Q: What does GGA-PBEsol give for wurtzite-type Al0.75Sc0.25N with lanthanum substituted on 16.7% of the cation sites ((0001) layer biaxially strained by -3%, one Al28Sc12La8N48 quasirandom cell, no configurational averaging) (remark: the same calculation in r2SCAN+rVV10 missed its lab check)?
A: The optical permittivity perpendicular to c is 6.31 and the optical permittivity along c is 6.45.